Relaxed structures from a DFT study of Ta on Si's site at the Si core of the basal 30° Shockley partial in SiC (P63mc)

They can include metastable forms and reference structures, such as a clean host or a free molecule. Learned potentials proposed many of the starting structures, and made any amorphous part.

The defect in the perfect supercell (C448Si447Ta, charge +1), relaxed in r2SCAN:
896
Lattice="18.6574 -20.1532 -1.5388 18.6574 20.1532 1.5388 0 0 12.3107" pbc="T T T"
Si 17.763 -17.623 0
C 17.768 -15.735 0
Si 15.99 -15.111 0
Si 21.325 -15.11 0
C 15.992 -13.225 0
C 21.323 -13.225 0
Si 14.215 -12.594 0
Si 19.546 -12.592 0
Si 24.877 -12.594 0
C 14.216 -10.701 0
C 19.546 -10.7 0
C 24.876 -10.701 0
Si 10.663 -10.078 0
Si 15.993 -10.076 0
Si 21.323 -10.075 0
Si 26.652 -10.077 0
C 10.664 -8.19 0
C 15.993 -8.188 0
C 21.322 -8.188 0
C 26.652 -8.189 0
Si 7.114 -7.563 -0.001
Si 12.441 -7.558 0
Si 17.77 -7.556 0
Si 23.099 -7.557 0
Si 28.427 -7.559 0
C 7.115 -5.667 -0.001
C 12.441 -5.663 0
C 17.77 -5.662 0
C 23.099 -5.663 0
C 28.428 -5.664 0
Si 5.344 -5.047 -0.004
Si 10.666 -5.04 0
Si 15.994 -5.039 0
Si 21.322 -5.038 0
Si 26.65 -5.04 0
Si 31.977 -5.042 0
C 5.357 -3.155 -0.009
C 10.666 -3.151 0
C 15.994 -3.15 0
C 21.322 -3.15 0
C 26.651 -3.151 0
C 31.978 -3.152 -0.001
Si 3.6 -2.516 -0.028
Si 8.893 -2.52 -0.001
Si 14.218 -2.519 0
Si 19.546 -2.519 0
Si 24.874 -2.52 0
Si 30.198 -2.52 0
C 3.561 -0.623 -0.002
C 8.888 -0.625 0
C 14.216 -0.625 0
C 19.546 -0.625 0
C 24.875 -0.625 0
C 30.204 -0.625 0
C 35.532 -0.622 -0.004
Si 10.666 -0.001 0
Si 15.994 -0.001 0
Si 21.322 -0.001 0
Si 26.651 -0.001 0
Si 31.977 0.001 -0.001
C 18.593 16.959 1.433
C 18.652 -18.247 1.546
Si 20.437 -17.623 1.543
C 15.103 -15.738 1.539
C 20.434 -15.735 1.539
Si 18.656 -15.109 1.54
C 13.327 -13.227 1.539
C 18.657 -13.224 1.539
C 23.988 -13.225 1.539
Si 16.88 -12.593 1.539
Si 22.212 -12.593 1.539
C 11.551 -10.702 1.539
C 16.881 -10.7 1.539
C 22.211 -10.7 1.539
Si 13.328 -10.077 1.539
Si 18.657 -10.075 1.539
Si 23.987 -10.076 1.539
C 7.999 -8.191 1.539
C 13.328 -8.189 1.539
C 18.658 -8.188 1.539
C 23.987 -8.188 1.539
C 29.317 -8.19 1.539
Si 9.777 -7.56 1.539
Si 15.105 -7.557 1.539
Si 20.434 -7.556 1.539
Si 25.763 -7.558 1.539
C 9.777 -5.665 1.539
C 15.105 -5.663 1.539
C 20.434 -5.662 1.539
C 25.764 -5.663 1.539
C 31.093 -5.665 1.539
Si 8.004 -5.042 1.539
Si 13.33 -5.039 1.539
Si 18.658 -5.038 1.539
Si 23.986 -5.039 1.539
Si 29.314 -5.041 1.539
C 8.004 -3.153 1.539
C 13.329 -3.151 1.539
C 18.658 -3.15 1.539
C 23.987 -3.15 1.539
C 29.315 -3.152 1.539
Si 6.236 -2.519 1.539
Si 11.555 -2.52 1.539
Si 16.882 -2.519 1.539
Si 22.21 -2.519 1.539
Si 27.537 -2.52 1.539
Si 32.856 -2.519 1.539
C 6.224 -0.625 1.539
C 11.552 -0.625 1.539
C 16.881 -0.625 1.539
C 22.211 -0.625 1.539
C 27.54 -0.625 1.539
C 32.869 -0.625 1.539
C 0.888 -0.513 1.539
Si 2.707 0.034 1.539
Si 8.004 0 1.539
Si 13.329 -0.001 1.539
Si 18.658 -0.001 1.539
Si 23.987 -0.001 1.539
Si 29.314 -0.001 1.539
Si 34.639 0.005 1.539
C 2.675 1.905 1.539
C 7.998 1.888 1.539
C 13.328 1.887 1.539
C 18.658 1.888 1.539
C 23.988 1.887 1.539
C 29.318 1.887 1.539
C 34.648 1.889 1.539
Si 4.455 2.532 1.539
Si 9.777 2.519 1.539
Si 15.105 2.518 1.539
Si 20.434 2.518 1.539
Si 25.764 2.518 1.539
Si 31.092 2.52 1.539
C 4.445 4.42 1.539
C 9.773 4.413 1.539
C 15.103 4.413 1.539
C 20.434 4.413 1.539
C 25.765 4.413 1.539
C 31.096 4.414 1.539
Si 7.998 5.039 1.539
Si 13.327 5.036 1.539
Si 18.657 5.034 1.539
Si 23.988 5.035 1.539
Si 29.318 5.037 1.539
C 7.996 6.926 1.539
C 13.326 6.925 1.539
C 18.657 6.924 1.539
C 23.989 6.925 1.538
C 29.32 6.926 1.539
Si 11.549 7.556 1.539
Si 16.88 7.553 1.539
Si 22.212 7.553 1.538
Si 27.543 7.555 1.539
C 16.88 9.449 1.539
C 22.213 9.449 1.538
C 11.548 9.451 1.539
C 27.544 9.45 1.538
Si 13.324 10.072 1.539
Si 18.657 10.067 1.538
Si 23.991 10.069 1.537
C 13.324 11.962 1.539
C 18.656 11.96 1.537
C 23.992 11.959 1.536
Si 15.099 12.589 1.538
Si 20.436 12.58 1.536
C 15.101 14.488 1.538
C 20.435 14.484 1.537
Si 18.645 15.063 1.521
Si 16.831 17.637 1.517
Si 18.636 -20.119 1.573
Si 17.762 -17.62 3.086
C 17.767 -15.733 3.08
Si 15.989 -15.11 3.079
Si 21.324 -15.111 3.079
C 15.992 -13.225 3.078
C 21.323 -13.225 3.078
Si 14.214 -12.594 3.078
Si 19.546 -12.592 3.078
Si 24.877 -12.594 3.078
C 14.216 -10.7 3.078
C 19.546 -10.7 3.078
C 24.876 -10.701 3.078
Si 10.663 -10.078 3.078
Si 15.993 -10.076 3.078
Si 21.323 -10.075 3.078
Si 26.652 -10.077 3.078
C 10.664 -8.19 3.078
C 15.993 -8.188 3.078
C 21.322 -8.188 3.078
C 26.652 -8.189 3.078
Si 7.114 -7.563 3.078
Si 12.441 -7.558 3.078
Si 17.77 -7.556 3.078
Si 23.099 -7.557 3.078
Si 28.427 -7.559 3.078
C 7.115 -5.667 3.079
C 12.441 -5.663 3.078
C 17.77 -5.662 3.078
C 23.099 -5.663 3.078
C 28.428 -5.664 3.078
Si 5.344 -5.047 3.081
Si 10.666 -5.04 3.078
Si 15.994 -5.039 3.078
Si 21.322 -5.038 3.078
Si 26.65 -5.04 3.078
Si 31.977 -5.042 3.078
C 5.356 -3.155 3.086
C 10.666 -3.151 3.078
C 15.994 -3.15 3.078
C 21.322 -3.15 3.078
C 26.651 -3.151 3.078
C 31.978 -3.152 3.079
Si 3.6 -2.516 3.105
Si 8.893 -2.52 3.079
Si 14.218 -2.519 3.078
Si 19.546 -2.519 3.078
Si 24.874 -2.52 3.078
Si 30.198 -2.52 3.078
C 3.561 -0.623 3.079
C 8.888 -0.625 3.078
C 14.216 -0.625 3.078
C 19.546 -0.624 3.078
C 24.875 -0.625 3.078
C 30.204 -0.625 3.078
C 35.532 -0.623 3.082
Si 5.346 0.005 3.08
Si 10.666 -0.001 3.078
Si 15.994 -0.001 3.078
Si 21.322 -0.001 3.078
Si 26.651 -0.001 3.078
Si 31.977 0.001 3.079
C 5.334 1.89 3.078
C 10.663 1.887 3.078
C 15.992 1.887 3.078
C 21.323 1.888 3.078
C 26.653 1.887 3.078
C 31.983 1.888 3.078
Si 7.114 2.522 3.079
Si 12.44 2.518 3.078
Si 17.769 2.518 3.078
Si 23.099 2.518 3.078
Si 28.428 2.519 3.078
Si 33.756 2.523 3.079
C 7.109 4.415 3.078
C 12.438 4.413 3.078
C 17.769 4.413 3.078
C 23.1 4.413 3.078
C 28.43 4.413 3.078
Si 5.334 5.042 3.079
Si 10.662 5.037 3.078
Si 15.992 5.035 3.078
Si 21.323 5.035 3.078
Si 26.653 5.036 3.078
Si 31.982 5.039 3.078
C 10.661 6.926 3.078
C 15.991 6.924 3.078
C 21.323 6.925 3.078
C 26.655 6.925 3.078
Si 8.884 7.557 3.078
Si 14.214 7.554 3.078
Si 19.546 7.552 3.078
Si 24.878 7.554 3.077
Si 30.207 7.557 3.078
C 14.213 9.45 3.078
C 19.546 9.449 3.078
C 24.878 9.449 3.077
C 8.883 9.451 3.078
Si 10.659 10.074 3.078
Si 15.989 10.069 3.078
Si 21.325 10.067 3.078
Si 26.656 10.072 3.078
C 15.989 11.96 3.078
C 21.326 11.96 3.078
Si 12.434 12.592 3.078
Si 17.764 12.58 3.078
Si 23.111 12.578 3.077
C 17.765 14.483 3.078
C 23.118 14.472 3.078
Si 15.982 15.107 3.078
Si 21.347 15.063 3.078
C 15.985 17.003 3.078
C 21.449 16.958 3.078
Ta 19.547 17.631 3.078
Si 18.652 -20.147 4.624
C 18.656 -18.262 4.618
Si 20.434 -17.629 4.618
C 15.102 -15.738 4.617
C 20.434 -15.738 4.616
Si 18.657 -15.109 4.618
C 13.327 -13.226 4.617
C 18.658 -13.224 4.617
C 23.988 -13.226 4.617
Si 16.88 -12.593 4.617
Si 22.212 -12.593 4.617
C 11.551 -10.702 4.617
C 16.881 -10.7 4.617
C 22.211 -10.7 4.617
Si 13.328 -10.077 4.617
Si 18.658 -10.075 4.617
Si 23.987 -10.076 4.617
C 7.999 -8.191 4.617
C 13.328 -8.189 4.617
C 18.658 -8.188 4.617
C 23.987 -8.188 4.617
C 29.316 -8.19 4.617
Si 9.777 -7.56 4.617
Si 15.105 -7.557 4.617
Si 20.434 -7.556 4.617
Si 25.763 -7.558 4.617
C 9.777 -5.664 4.617
C 15.105 -5.663 4.617
C 20.434 -5.662 4.617
C 25.763 -5.663 4.617
C 31.092 -5.665 4.617
Si 8.004 -5.042 4.618
Si 13.33 -5.039 4.617
Si 18.658 -5.038 4.617
Si 23.986 -5.039 4.617
Si 29.314 -5.041 4.617
C 8.007 -3.152 4.619
C 13.33 -3.151 4.617
C 18.658 -3.15 4.617
C 23.986 -3.15 4.616
C 29.314 -3.152 4.617
Si 6.238 -2.519 4.625
Si 11.555 -2.52 4.617
Si 16.882 -2.519 4.617
Si 22.21 -2.519 4.616
Si 27.537 -2.52 4.617
Si 32.852 -2.52 4.623
C 0.887 -0.622 4.621
C 6.225 -0.625 4.619
C 11.552 -0.625 4.617
C 16.881 -0.625 4.617
C 22.211 -0.625 4.617
C 27.54 -0.625 4.617
C 32.867 -0.625 4.618
Si 2.67 0.006 4.622
Si 8.004 0.001 4.618
Si 13.33 -0.001 4.617
Si 18.658 -0.001 4.617
Si 23.986 -0.001 4.617
Si 29.314 -0.001 4.617
Si 34.638 0.005 4.625
C 2.666 1.889 4.617
C 7.998 1.888 4.617
C 13.328 1.887 4.617
C 18.658 1.888 4.617
C 23.988 1.887 4.617
C 29.317 1.887 4.617
C 34.647 1.891 4.618
Si 4.446 2.523 4.618
Si 9.776 2.519 4.617
Si 15.105 2.518 4.617
Si 20.434 2.518 4.617
Si 25.764 2.518 4.617
Si 31.092 2.52 4.617
C 4.442 4.415 4.616
C 9.773 4.413 4.617
C 15.103 4.413 4.617
C 20.434 4.413 4.617
C 25.765 4.413 4.617
C 31.095 4.414 4.617
Si 7.998 5.039 4.617
Si 13.327 5.036 4.617
Si 18.657 5.035 4.617
Si 23.988 5.035 4.617
Si 29.318 5.037 4.617
C 7.996 6.926 4.617
C 13.326 6.925 4.617
C 18.657 6.924 4.617
C 23.989 6.925 4.617
C 29.32 6.926 4.617
Si 11.549 7.556 4.617
Si 16.88 7.553 4.617
Si 22.212 7.553 4.617
Si 27.543 7.555 4.617
C 16.88 9.449 4.617
C 22.213 9.449 4.617
C 11.548 9.451 4.617
C 27.544 9.45 4.617
Si 13.324 10.072 4.617
Si 18.657 10.067 4.617
Si 23.992 10.069 4.617
C 13.324 11.962 4.617
C 18.656 11.96 4.618
C 23.992 11.959 4.619
Si 15.099 12.589 4.617
Si 20.436 12.58 4.619
C 15.101 14.488 4.617
C 20.435 14.484 4.618
Si 18.645 15.063 4.635
Si 16.831 17.637 4.638
C 18.593 16.958 4.722
Si 17.765 -17.628 6.155
C 17.768 -15.737 6.155
Si 15.99 -15.112 6.155
Si 21.324 -15.112 6.155
C 15.992 -13.225 6.155
C 21.323 -13.226 6.155
Si 14.215 -12.594 6.155
Si 19.546 -12.592 6.155
Si 24.877 -12.595 6.155
C 14.216 -10.701 6.155
C 19.546 -10.699 6.155
C 24.876 -10.701 6.155
Si 10.664 -10.078 6.156
Si 15.993 -10.076 6.155
Si 21.323 -10.075 6.155
Si 26.652 -10.078 6.155
C 10.664 -8.19 6.156
C 15.993 -8.188 6.155
C 21.323 -8.188 6.155
C 26.651 -8.189 6.155
Si 7.111 -7.561 6.155
Si 12.441 -7.558 6.155
Si 17.77 -7.556 6.155
Si 23.099 -7.557 6.155
Si 28.427 -7.559 6.155
C 7.11 -5.664 6.155
C 12.441 -5.663 6.156
C 17.77 -5.662 6.155
C 23.099 -5.663 6.155
C 28.427 -5.664 6.155
Si 5.336 -5.042 6.156
Si 10.666 -5.04 6.156
Si 15.994 -5.039 6.155
Si 21.322 -5.038 6.155
Si 26.65 -5.04 6.155
Si 31.975 -5.043 6.157
C 5.336 -3.152 6.156
C 10.667 -3.151 6.156
C 15.994 -3.15 6.155
C 21.322 -3.15 6.155
C 26.65 -3.151 6.155
C 31.973 -3.153 6.159
Si 3.564 -2.519 6.162
Si 8.894 -2.52 6.157
Si 14.219 -2.519 6.155
Si 19.546 -2.519 6.155
Si 24.873 -2.52 6.155
Si 30.197 -2.52 6.157
C 3.556 -0.625 6.156
C 8.888 -0.625 6.156
C 14.217 -0.625 6.155
C 19.546 -0.625 6.155
C 24.875 -0.625 6.155
C 30.203 -0.625 6.156
C 35.535 -0.625 6.156
Si 5.337 0.002 6.157
Si 10.666 -0.001 6.156
Si 15.994 -0.001 6.155
Si 21.322 -0.001 6.155
Si 26.65 -0.001 6.155
Si 31.976 0.001 6.157
C 5.332 1.888 6.155
C 10.663 1.887 6.156
C 15.993 1.887 6.155
C 21.323 1.888 6.155
C 26.652 1.887 6.155
C 31.981 1.888 6.156
Si 7.111 2.521 6.156
Si 12.44 2.518 6.155
Si 17.77 2.518 6.155
Si 23.099 2.518 6.155
Si 28.428 2.519 6.155
Si 33.755 2.523 6.157
C 7.108 4.414 6.155
C 12.438 4.413 6.155
C 17.769 4.413 6.155
C 23.1 4.413 6.155
C 28.43 4.413 6.155
Si 5.332 5.04 6.156
Si 10.662 5.037 6.156
Si 15.992 5.035 6.155
Si 21.323 5.035 6.155
Si 26.653 5.036 6.155
Si 31.982 5.039 6.156
C 10.661 6.925 6.155
C 15.991 6.924 6.155
C 21.323 6.924 6.155
C 26.655 6.925 6.155
Si 8.884 7.557 6.155
Si 14.214 7.553 6.155
Si 19.546 7.552 6.155
Si 24.878 7.554 6.156
Si 30.207 7.557 6.155
C 14.213 9.449 6.155
C 19.547 9.449 6.156
C 24.879 9.449 6.156
C 8.883 9.451 6.155
Si 10.659 10.074 6.155
Si 15.989 10.068 6.156
Si 21.324 10.069 6.156
Si 26.656 10.073 6.156
C 15.987 11.958 6.156
C 21.324 11.961 6.157
Si 12.434 12.592 6.156
Si 17.763 12.577 6.162
Si 23.103 12.589 6.156
C 17.759 14.471 6.168
C 23.102 14.488 6.155
Si 15.98 15.105 6.16
Si 21.328 15.107 6.16
C 15.969 16.998 6.169
C 21.326 17.003 6.157
Si 19.549 17.637 6.201
Si 18.652 -20.147 7.687
C 18.656 -18.262 7.693
Si 20.434 -17.629 7.693
C 15.102 -15.738 7.694
C 20.434 -15.738 7.694
Si 18.657 -15.109 7.693
C 13.327 -13.227 7.694
C 18.658 -13.224 7.694
C 23.988 -13.226 7.694
Si 16.88 -12.593 7.694
Si 22.212 -12.593 7.694
C 11.551 -10.702 7.694
C 16.881 -10.7 7.694
C 22.211 -10.7 7.694
Si 13.328 -10.077 7.694
Si 18.658 -10.075 7.694
Si 23.987 -10.076 7.694
C 7.998 -8.19 7.694
C 13.329 -8.189 7.694
C 18.658 -8.188 7.694
C 23.987 -8.188 7.694
C 29.316 -8.19 7.694
Si 9.776 -7.559 7.694
Si 15.105 -7.557 7.694
Si 20.434 -7.556 7.694
Si 25.763 -7.558 7.694
C 9.776 -5.664 7.694
C 15.106 -5.663 7.694
C 20.434 -5.662 7.694
C 25.763 -5.663 7.694
C 31.09 -5.666 7.694
Si 8.001 -5.041 7.694
Si 13.33 -5.039 7.694
Si 18.658 -5.038 7.694
Si 23.986 -5.039 7.694
Si 29.312 -5.041 7.694
C 8.001 -3.151 7.694
C 13.331 -3.151 7.694
C 18.658 -3.15 7.694
C 23.986 -3.15 7.694
C 29.311 -3.152 7.694
Si 6.228 -2.519 7.694
Si 11.556 -2.52 7.694
Si 16.882 -2.519 7.694
Si 22.21 -2.519 7.694
Si 27.535 -2.52 7.694
Si 32.862 -2.52 7.694
C 0.889 -0.625 7.694
C 6.222 -0.625 7.694
C 11.553 -0.625 7.694
C 16.881 -0.625 7.694
C 22.21 -0.625 7.694
C 27.539 -0.625 7.694
C 32.869 -0.625 7.694
Si 2.668 0.003 7.694
Si 8.002 0 7.694
Si 13.33 -0.001 7.694
Si 18.658 -0.001 7.694
Si 23.986 -0.001 7.694
Si 29.313 0 7.694
Si 34.642 0.002 7.694
C 2.666 1.889 7.694
C 7.997 1.888 7.694
C 13.328 1.887 7.694
C 18.658 1.888 7.694
C 23.988 1.887 7.694
C 29.317 1.888 7.694
C 34.647 1.889 7.694
Si 4.444 2.522 7.694
Si 9.776 2.519 7.694
Si 15.105 2.518 7.694
Si 20.434 2.517 7.694
Si 25.764 2.518 7.694
Si 31.091 2.521 7.694
C 4.442 4.414 7.694
C 9.773 4.413 7.694
C 15.103 4.413 7.694
C 20.434 4.413 7.694
C 25.765 4.413 7.694
C 31.095 4.414 7.694
Si 7.997 5.038 7.694
Si 13.327 5.036 7.694
Si 18.657 5.034 7.694
Si 23.988 5.035 7.694
Si 29.317 5.038 7.694
C 7.995 6.926 7.694
C 13.326 6.925 7.694
C 18.657 6.924 7.694
C 23.989 6.925 7.694
C 29.319 6.926 7.694
Si 11.549 7.556 7.694
Si 16.88 7.552 7.694
Si 22.212 7.553 7.694
Si 27.543 7.556 7.694
C 16.88 9.448 7.694
C 22.213 9.45 7.694
C 11.548 9.45 7.694
C 27.544 9.451 7.694
Si 13.324 10.072 7.694
Si 18.657 10.067 7.695
Si 23.991 10.072 7.694
C 13.323 11.961 7.695
C 18.658 11.957 7.696
C 23.99 11.963 7.694
Si 15.098 12.589 7.696
Si 20.434 12.588 7.695
C 15.097 14.485 7.696
C 20.433 14.488 7.694
Si 18.655 15.104 7.7
C 18.652 16.997 7.71
Si 16.871 17.634 7.7
Si 17.762 -17.62 9.225
C 17.767 -15.733 9.231
Si 15.989 -15.11 9.232
Si 21.324 -15.111 9.232
C 15.992 -13.225 9.233
C 21.323 -13.225 9.233
Si 14.214 -12.594 9.233
Si 19.546 -12.592 9.233
Si 24.877 -12.594 9.233
C 14.216 -10.7 9.233
C 19.546 -10.7 9.233
C 24.876 -10.701 9.233
Si 10.664 -10.078 9.233
Si 15.993 -10.076 9.233
Si 21.323 -10.075 9.233
Si 26.652 -10.078 9.233
C 10.664 -8.19 9.233
C 15.993 -8.188 9.233
C 21.322 -8.188 9.233
C 26.652 -8.189 9.233
Si 7.111 -7.561 9.233
Si 12.441 -7.558 9.233
Si 17.77 -7.556 9.233
Si 23.099 -7.557 9.233
Si 28.427 -7.559 9.233
C 7.11 -5.664 9.233
C 12.441 -5.663 9.233
C 17.77 -5.662 9.233
C 23.099 -5.663 9.233
C 28.427 -5.664 9.233
Si 5.336 -5.042 9.231
Si 10.666 -5.04 9.232
Si 15.994 -5.039 9.233
Si 21.322 -5.038 9.233
Si 26.65 -5.04 9.233
Si 31.975 -5.043 9.232
C 5.336 -3.152 9.232
C 10.667 -3.151 9.232
C 15.994 -3.15 9.233
C 21.322 -3.15 9.233
C 26.65 -3.151 9.233
C 31.973 -3.153 9.23
Si 3.564 -2.519 9.226
Si 8.894 -2.52 9.231
Si 14.219 -2.519 9.233
Si 19.546 -2.519 9.233
Si 24.873 -2.52 9.233
Si 30.197 -2.52 9.231
C 3.556 -0.625 9.232
C 8.888 -0.625 9.232
C 14.217 -0.625 9.233
C 19.546 -0.625 9.233
C 24.875 -0.625 9.233
C 30.203 -0.625 9.233
C 35.535 -0.625 9.232
Si 5.337 0.002 9.232
Si 10.666 -0.001 9.233
Si 15.994 -0.001 9.233
Si 21.322 -0.001 9.233
Si 26.65 -0.001 9.233
Si 31.976 0.001 9.231
C 5.332 1.888 9.233
C 10.663 1.887 9.233
C 15.993 1.887 9.233
C 21.323 1.887 9.233
C 26.652 1.887 9.233
C 31.981 1.888 9.233
Si 7.111 2.521 9.233
Si 12.44 2.518 9.233
Si 17.77 2.518 9.233
Si 23.099 2.518 9.233
Si 28.428 2.519 9.233
Si 33.755 2.523 9.232
C 7.108 4.414 9.233
C 12.438 4.413 9.233
C 17.769 4.413 9.233
C 23.1 4.412 9.233
C 28.43 4.413 9.233
Si 5.332 5.04 9.233
Si 10.662 5.037 9.233
Si 15.992 5.035 9.233
Si 21.323 5.035 9.233
Si 26.653 5.036 9.233
Si 31.982 5.039 9.233
C 10.66 6.925 9.233
C 15.991 6.924 9.233
C 21.324 6.924 9.233
C 26.654 6.925 9.233
Si 8.884 7.557 9.233
Si 14.214 7.554 9.233
Si 19.547 7.552 9.233
Si 24.878 7.555 9.233
Si 30.207 7.557 9.233
C 14.214 9.449 9.233
C 19.547 9.447 9.233
C 8.883 9.451 9.233
C 24.878 9.45 9.233
Si 10.659 10.074 9.233
Si 15.99 10.069 9.233
Si 21.324 10.07 9.233
Si 26.656 10.073 9.233
C 15.99 11.96 9.233
C 21.324 11.962 9.233
Si 12.433 12.592 9.233
Si 17.766 12.586 9.233
Si 23.102 12.591 9.233
C 17.764 14.484 9.233
C 23.101 14.489 9.233
Si 15.985 15.108 9.233
Si 21.326 15.11 9.233
C 15.984 16.999 9.233
C 21.324 17.001 9.233
Si 19.548 17.634 9.233
Si 18.636 -20.119 10.738
C 18.652 -18.247 10.765
Si 20.437 -17.623 10.768
C 15.103 -15.738 10.772
C 20.434 -15.735 10.772
Si 18.656 -15.109 10.771
C 13.327 -13.227 10.772
C 18.657 -13.224 10.772
C 23.988 -13.225 10.771
Si 16.88 -12.593 10.772
Si 22.212 -12.593 10.771
C 11.551 -10.702 10.772
C 16.881 -10.7 10.772
C 22.211 -10.7 10.772
Si 13.328 -10.077 10.772
Si 18.658 -10.075 10.772
Si 23.987 -10.076 10.772
C 7.999 -8.191 10.771
C 13.328 -8.189 10.772
C 18.658 -8.188 10.772
C 23.987 -8.188 10.772
C 29.316 -8.19 10.772
Si 9.777 -7.56 10.771
Si 15.105 -7.557 10.772
Si 20.434 -7.556 10.772
Si 25.763 -7.558 10.772
C 9.777 -5.664 10.771
C 15.105 -5.663 10.772
C 20.434 -5.662 10.772
C 25.763 -5.663 10.772
C 31.092 -5.665 10.772
Si 8.004 -5.042 10.77
Si 13.33 -5.039 10.772
Si 18.658 -5.038 10.772
Si 23.986 -5.039 10.772
Si 29.314 -5.041 10.772
C 8.007 -3.152 10.769
C 13.33 -3.151 10.772
C 18.658 -3.15 10.772
C 23.986 -3.15 10.772
C 29.314 -3.152 10.772
Si 6.238 -2.519 10.763
Si 11.555 -2.52 10.771
Si 16.882 -2.519 10.772
Si 22.21 -2.519 10.772
Si 27.537 -2.52 10.772
Si 32.852 -2.52 10.765
C 0.887 -0.622 10.767
C 6.225 -0.625 10.77
C 11.552 -0.625 10.772
C 16.881 -0.625 10.772
C 22.21 -0.625 10.772
C 27.54 -0.625 10.772
C 32.867 -0.625 10.77
Si 2.67 0.006 10.766
Si 8.004 0.001 10.771
Si 13.33 -0.001 10.772
Si 18.658 -0.001 10.772
Si 23.986 -0.001 10.772
Si 29.314 -0.001 10.772
Si 34.638 0.005 10.764
C 2.666 1.889 10.772
C 7.998 1.888 10.771
C 13.328 1.887 10.772
C 18.658 1.888 10.772
C 23.988 1.887 10.772
C 29.317 1.887 10.772
C 34.647 1.891 10.77
Si 4.446 2.523 10.771
Si 9.776 2.519 10.771
Si 15.105 2.518 10.772
Si 20.434 2.517 10.772
Si 25.764 2.518 10.772
Si 31.092 2.52 10.772
C 4.442 4.415 10.772
C 9.773 4.413 10.772
C 15.103 4.413 10.772
C 20.434 4.413 10.772
C 25.765 4.413 10.772
C 31.095 4.414 10.772
Si 7.998 5.039 10.771
Si 13.327 5.036 10.772
Si 18.657 5.034 10.772
Si 23.988 5.035 10.772
Si 29.318 5.037 10.772
C 7.995 6.926 10.772
C 13.326 6.925 10.772
C 18.657 6.924 10.772
C 23.989 6.925 10.771
C 29.32 6.926 10.772
Si 11.549 7.556 10.772
Si 16.88 7.552 10.772
Si 22.212 7.553 10.771
Si 27.543 7.556 10.772
C 16.88 9.448 10.772
C 22.213 9.45 10.771
C 11.548 9.45 10.772
C 27.544 9.451 10.771
Si 13.324 10.072 10.772
Si 18.657 10.067 10.771
Si 23.991 10.072 10.771
C 13.323 11.961 10.772
C 18.658 11.957 10.77
C 23.99 11.963 10.771
Si 15.098 12.589 10.771
Si 20.434 12.588 10.771
C 15.097 14.485 10.77
C 20.433 14.488 10.771
Si 18.655 15.104 10.766
C 18.652 16.998 10.755
Si 16.871 17.634 10.766
Si 5.346 0.005 12.308
C 5.334 1.89 12.31
C 10.663 1.887 12.311
C 15.992 1.887 12.311
C 21.323 1.888 12.311
C 26.653 1.887 12.311
C 31.983 1.888 12.311
Si 7.114 2.522 12.31
Si 12.44 2.518 12.311
Si 17.769 2.518 12.311
Si 23.099 2.518 12.311
Si 28.428 2.519 12.311
Si 33.756 2.523 12.31
C 7.109 4.415 12.31
C 12.438 4.413 12.311
C 17.769 4.413 12.311
C 23.1 4.413 12.311
C 28.43 4.413 12.311
Si 5.334 5.042 12.31
Si 10.662 5.037 12.311
Si 15.992 5.035 12.311
Si 21.323 5.035 12.311
Si 26.653 5.036 12.311
Si 31.982 5.039 12.311
C 10.661 6.925 12.311
C 15.991 6.924 12.311
C 21.323 6.924 12.31
C 26.654 6.925 12.311
Si 8.884 7.557 12.311
Si 14.214 7.553 12.311
Si 19.546 7.552 12.31
Si 24.878 7.554 12.31
Si 30.207 7.557 12.311
C 14.213 9.449 12.311
C 19.547 9.449 12.31
C 24.879 9.449 12.309
C 8.883 9.451 12.311
Si 10.659 10.074 12.311
Si 15.989 10.068 12.31
Si 21.324 10.068 12.31
Si 26.656 10.073 12.31
C 15.987 11.958 12.31
C 21.325 11.96 12.309
Si 12.434 12.592 12.31
Si 17.763 12.577 12.304
Si 23.103 12.589 12.309
C 17.759 14.471 12.298
C 23.102 14.488 12.311
Si 15.98 15.105 12.306
Si 21.328 15.107 12.306
C 15.97 16.998 12.297
C 21.326 17.003 12.308
Si 19.549 17.637 12.265
